DFT results

* clean C54-TiSi2(001) relative to a-SiO2 with a surface coverage of 4.1 OH nm⁻², initial uptake of MoCl5 after the inhibitor butanethiol (100 Pa; a layer with a one-molecule gap in each cell wherever it stays), precursor at 10 Pa: transition-state theory on r2SCAN+rVV10 (no better than guessing on published processes) (remark: this method missed its lab check on sticking probabilities; first steps on ideal surfaces, not a film's selectivity; one patch of a glass that a learned potential made; the limits are for a further step that takes 1 s or no time; the slab has a lower form; this approach missed its lab check on selectivity; uptake on SiO2 may be too low; uptake on TiSi2(001) is rough) lower end of the estimated range of log10 of the TiSi2(001) versus SiO2 uptake-rate ratio at 400 °C -9.0, lower end of the estimated range of log10 of the TiSi2(001) versus SiO2 uptake-rate ratio at 550 °C -9.8, upper bound on log10(r_TiSi2(001)/r_SiO2) at 400 °C 1.8, upper bound on log10(r_TiSi2(001)/r_SiO2) at 550 °C 2.2
* bixbyite In2O3 (Ia-3), C on O's site next to N on O's site, charge +3: r2SCAN (remark: such values missed their lab check) initial-state O 1s BE shift vs. pristine bulk (one atom, 2.0 Å from defect center) 1.08 eV, initial-state O 1s BE shift vs. pristine bulk (one atom, 2.1 Å from defect center) 2.61 eV, initial-state O 1s BE shift vs. pristine bulk (one atom, 2.8 Å from defect center) 1.25 eV, initial-state O 1s BE shift vs. pristine bulk (one atom, 3.1 Å from defect center) 2.67 eV, initial-state O 1s BE shift vs. pristine bulk (one atom, 3.5 Å from defect center) 1.22 eV, initial-state O 1s BE shift vs. pristine bulk (one atom, 3.8 Å from defect center) 1.07 eV
* amorphous InGaZnO4 of low density (4.75 g/cm³), In atom (bonded to 5 O; 2.72 Å from the defect) at interstitial H (charge +1; as a hydroxyl; nearest metals Ga at 2.4 Å, In at 2.7 Å, Zn at 2.9 Å, In at 2.9 Å and Zn at 3.2 Å): r2SCAN (remark: not checked against measurements; a learned potential made the glass; without the cell's charged background, about 0.2 eV higher per unit of positive charge; with the core hole its sign may differ) initial-state In 1s core-level binding energy shift relative to the In average in the defect-free film 0.51 eV, change in the atom's initial-state In 1s binding energy on introducing the defect 0.50 eV
* YAG (YAG) (Ia-3d), Ta-on-Al substitution (TaAl), on the 16a site with 6 O neighbours at a mean 1.92 Å: DD-RSH-CAM Ta–O nearest-neighbour bond length for charge -1 2.02 Å, off-centre displacement of the Ta atom at charge -1 0.24 Å, Ta–O nearest-neighbour bond length for charge -2 2.11 Å, off-centre displacement of the Ta atom at charge -2 0.28 Å
* monoclinic HfO2(-111) hydroxylated to 2.3 bridged and 2.3 terminal OH groups/nm², C atom (bonded to 2 H, C and S) of intact adsorbed BuSH, coverage 0.76 per nm²: PBEsol ΔSCF on r2SCAN+rVV10 geometries (remark: not checked against measurements) core-level C 1s binding-energy shift (relative to C bonded to 2 H, C and S in gaseous BuSH) -0.85 eV
* the gas-phase reaction Zr(NMe2)3(OSiH3) → Zr(NMe2)3 + OSiH3: a collision-limit estimate on ωB97M(2)//PBE0-D3(BJ) (remark: not checked against measurements) log10(k∞,max/s⁻¹) at 200 °C -44.4, log10(k∞,max/s⁻¹) at 300 °C -33.4, log10(k∞,max/s⁻¹) at 400 °C -25.6
* amorphous SiO2 with 4.1 OH per nm², etch step (*O)2SiF2 + HCl(g) → (*O)SiClF2 + *OH (HCl breaking the Si-O back bond; once the site has reacted with 1 HF), at a site where one Si atom starts bonded to F at 1.57, F at 1.57, O at 1.61, O at 1.61 Å, 1.45 nm² cell: transition-state theory on r2SCAN+rVV10 (remark: this method missed its lab check on barriers; one patch of a glass that a learned potential made; one site of one small amorphous model; the surface is metastable, as it has a lower form) log10 of the rate in s⁻¹ at which a free site reacts over the barrier with the gas at 1 Torr, 25 °C -14.1, log10 of the rate in s⁻¹ at which a free site reacts over the barrier with the gas at 1 Torr, 250 °C -7.3, log10 of the rate in s⁻¹ at which a free site reacts over the barrier with the gas at 1 Torr, 600 °C -3.7, log10 of the rate constant (s⁻¹) from the adsorbed state at 25 °C -12.1, log10 of the rate constant (s⁻¹) from the adsorbed state at 250 °C -1.8, log10 of the rate constant (s⁻¹) from the adsorbed state at 600 °C 3.6
* the gas-phase dissociation WCl5(PMe3)⁺ → WCl4(PMe3)⁺ + Cl: ωB97M-V//ωB97X-D3(BJ) (remark: not checked against measurements; far from the other functionals) ΔE_diss(0 K) 2.09 eV